Calculated properties

Within a mean-field microkinetic model on RPBE//rev-vdW-DF2 (worse than guessing on published processes), thermal ALD of TiAl on the Al-terminated (110) face of γ-TiAl with TiBr4 in the first half-cycle and Al(C2H5)3 in the second (doses: 10 Pa for 2 s then 100 Pa for 10 s, with 5 s purges) (remark: this model missed its lab check; saturation is unsure, as dense layers rebuild the surface; etching, with solid C favoured; that may be false, as this functional puts deposition too far uphill; the amount may depend on the film's assumed reach; etching may be this functional's error) is found to have a net Al loading per cycle at T = 300 °C of -7.5 atoms/nm² and a net Ti loading per cycle at T = 300 °C of -7.5 atoms/nm².
thermally driven ALD of RuAl on (100)-oriented, Al-terminated RuAl with the pulse sequence [Ru(acac)3] → Al(C2H5)3 (doses: 10 Pa for 2 s then 100 Pa for 10 s, with 5 s purges, acac: acetylacetonate) was studied in a mean-field microkinetic model on optB88-vdW//rev-vdW-DF2 (worse than guessing on published processes) (remark: this model missed its lab check; the model has no sink for the precursor's carbon, so any that stays limits growth; saturation is unsure, as dense layers rebuild the surface; the cycles deposit an excess of the co-reactant's metal, off the film's composition, with solid Al2O3 favoured; the amount may depend on the film's assumed reach; the co-reactant alone keeps depositing its own metal), where its net Al loading per cycle at T = 400 °C equals 250 atoms/nm² and its net Ru loading per cycle at T = 400 °C equals 2.3 atoms/nm².